## monoclinic sodium hexafluorovanadate(III)
DFT-HSE06 results
magnitude of the largest V magnetic moment within atomic spheres: 1.54 μ_B

## pyrochlore Pr2Ir2O7
DFT-HSE06 results
remark: 4f moments left out
magnitude of the largest Ir magnetic moment within atomic spheres: 0.53 μ_B

## K2(O2)Cl (space group #139)
DFT-HSE06 results
magnitude of the largest O magnetic moment within atomic spheres: 0.31 μ_B

## manganese(III) metaphosphate (MnP3O9) (space group #2)
DFT-HSE06 results
magnitude of the largest Mn magnetic moment within atomic spheres: 3.29 μ_B